Computed values

| crystal | space group | case | functional | remark | result |
|---|---|---|---|---|---|
| NaMg11Hf11TiB48 | P6/mmm | - | DFT-r2SCAN | - | density 6.62 g/cm^3; atomization energy per atom 6.02 eV/atom; density of states at the Fermi level 0.115 per eV per atom |
| La2Gd4O9 (lanthanum gadolinium oxide) | C2/m | - | DFT-HSE06 | - | cell volume per atom 15 Å3/atom |
| CsY2Hf3N6 (cesium yttrium hafnium nitride) | P-3m1 | - | DFT-r2SCAN | - | magnetization M 0.0 μ_B/atom |
| HgScIO6 (0001) surface | P312 | - | r2SCAN+rVV10 | - | semi-local DFT ionization potential (IP) 7.64 eV; electron affinity χ from a semilocal functional 6.32 eV |
| CrTiNb10Te16 (chromium titanium niobium telluride) | Pm | - | DFT-r2SCAN | - | cell volume per atom 27 Å3/atom |
| HgBe7Te8 | F-43m | element: Te | r2SCAN, initial state alone | - | mean Te 3d5/2 core-electron binding energy (CEBE) neglecting final-state effects 571.52 eV; maximum Te 3d5/2 BE difference between sites (initial-state estimate) 0.15 eV |
| MgGa2SnAs4 | I-42m | - | r2SCAN+rVV10 | - | shear elastic modulus 33 GPa; elastic modulus 84 GPa |
| Ba2Nb7O10 (barium niobium oxide) | I4/mmm | - | DFT-r2SCAN | - | density 6.83 g/cm^3; energy relative to competing phases 61 meV per atom; atomization energy per atom 6.63 eV/atom; density of states at the Fermi level 0.19 per eV per atom |
| Na2CuSb (sodium copper antimonide) | Cmcm | H_i center | the study of a defect (r2SCAN+rVV10, against HSE06's band edges) | - | defect formation energy E_f (EF at midgap, most favorable chemical potentials) 1.20 eV |
| Zr2IrAu2Zn intermetallic | Amm2 | - | DFT (LDA) | - | ΔEf -0.6 eV/atom |
| Sr3LaO4 (strontium lanthanum oxide) | Pm-3m | - | r2SCAN+rVV10 | - | magnetization M 0.0 μ_B/atom |
| Sr4NiPd3B4N4 | P-42m | - | DFT-r2SCAN | - | ΔEf -0.9 eV/atom |
| NiP (nickel phosphide) | Cmc21 | (310) facet, spin-unpolarized | DFT-r2SCAN | - | work function Φ 5.3 eV |
| Fe7Co4Ga intermetallic | P-1 | (20-1) facet | DFT-r2SCAN | - | work function Φ 4.9 eV |
| Ba3(O2)7 | C2/m | - | r2SCAN+rVV10 | - | density 3.72 g/cm^3; energy relative to competing phases 35 meV per atom; atomization energy per atom 3.88 eV/atom |
| LiSiSe2 | P2/c | - | r2SCAN+rVV10 | - | magnetization M 0.0 μ_B/atom |
| Tb7BiO12 (terbium bismuth oxide) | Pcca | - | DFT-HSE06 | 4f levels left out | calculated fundamental gap including spin–orbit effects 3.43 eV |
| AcTaO4 (actinium tantalum oxide) | C2/c | - | DFT-r2SCAN | - | cell volume per atom 15 Å3/atom |
| RbSr4BiCu2O8 | P-1 | - | DFT-r2SCAN | - | density 5.78 g/cm^3; energy relative to competing phases 36 meV per atom; atomization energy per atom 4.61 eV/atom |
| Ra3(AsO4)2 | P-3m1 | - | DFT-HSE06 | - | calculated Eg^dir 5.81 eV; calculated fundamental gap including spin–orbit effects 5.71 eV |
| Mg4Se3Br2 | Fdd2 | Li on Mg's site | the study of a defect (r2SCAN+rVV10, against HSE06's band edges, with one trapped carrier's self-interaction removed) | - | defect formation energy E_f (EF at midgap, most favorable chemical potentials) -0.12 eV |
| Ca4GdCdTh3Br23 | Pm | - | r2SCAN+rVV10 | - | cell volume per atom 29 Å3/atom |
| SrCu2SiS4 | I-42m | - | DFT-r2SCAN | - | cell volume per atom 20 Å3/atom |
| Zr3TaN4 | Pm-3m | - | DFT-r2SCAN | - | cell volume per atom 12 Å3/atom |